substitutional Nb at a site 3.9 Å below the Pd(100) surface; rev-vdW-DF2 (remark: this method missed its lab check on pure metals); substitution energy E_sub (Nb on the Pd site, elemental solid reference states) -2.87 eV
sphalerite zinc(II) selenide, Va_Se-Va_Se pair, lowest formation energy configuration for each q; r²SCAN (remark: the pair may not be bound; not checked against measurements); lowest eigenvalue of the elastic dipole tensor in charge state +4, with the Fermi level at the VBM (positive for lattice expansion) 22.1 eV; middle principal elastic dipole moment at charge +4, Fermi level at VBM (sign convention: positive expands the crystal) 23.1 eV; highest principal component of the elastic dipole tensor, P_max (charge state +4, Fermi level at the valence band maximum, positive for expansion of the host) 23.5 eV
amorphous In-Ga-Zn-O (In:Ga:Zn = 3:1:2), In atom (bonded to 5 O; to 6 O without the defect; 2.12 Å from the defect) at an O vacancy (charge 0; the missing O was bonded to 4 In; nearest metals In at 2.0 Å, In at 2.1 Å, In at 2.2 Å, In at 2.6 Å and Ga at 3.5 Å); r²SCAN (remark: such values missed their lab check, which had only other elements; a learned potential made the glass; includes a lasting rearrangement of the glass); ¹¹⁵In quadrupolar coupling constant C_Q 219 MHz; asymmetry parameter η of the electric field gradient tensor 0.63
neutral hydrolysis of the Ge–N bond of GeF₃-NHGe(OH)₃ (a model cluster for the oxidized germanium nitride surface) in water, 3 additional explicit water molecules, pure water, associative mechanism; PBE0-D3(BJ)/SMD//B3LYP-D4 (remark: this method missed its lab check; in ωB97M-V/SMD it lies below a neighboring minimum, so is no barrier from that side); ΔG(separated reactants → TS2) at 25 °C (H transfer) -24.5 kJ mol⁻¹